anti-NiAs-type niobium nitride, +3.38% shear strain between [0001] and [1-100] by LAK -> density of states within about 0.2 eV of the Fermi energy 0.167 states/eV per atom, average Fermi velocity 4.517 10⁵ m/s
U2RhCd8 (No. 123) by PET-OMat-S (machine-learned potential) -> lowest zone-center optical phonon frequency (negative if imaginary) -60.79 1/cm
VRuCoNi (Pmmm) by AM05 -> density of states within about 0.2 eV of the Fermi energy 0.969 states/eV per atom, average Fermi velocity 2.732 10⁵ m/s, spin polarization P close to the Fermi level 5.05 %, highest spin magnetic moment among all atomic sites 0.525 μB
LiLaSe2 (No. 166) by r²SCAN -> lowest zone-center optical phonon frequency (negative if imaginary) 115.1 1/cm
Li3La3Pd2PtSi3 (No. 44), on the lattice of Li3Sc3Pd2PtSi3 by LDA -> theoretical E_g^dir 0.351 eV
Sn2Ge2Si3 (No. 160), +1.6% biaxial strain in the (0001) plane by HSE06 -> theoretical energy band gap 0.00 eV
ScTa6Nb2 (No. 164) by PBEsol -> density of states within about 0.2 eV of the Fermi energy 1.248 states/eV per atom
Ga2AlP3 (No. 8), Cm order with 39% unlike pairs by PBE0@PBE -> theoretical energy band gap 2.94 eV